{"formula": "alpha′-aluminum hydride", "xc": "r2SCAN", "mean Bader basin volume (Al) [Å³]": 4.6, "mean Bader basin volume (H) [Å³]": 10.5}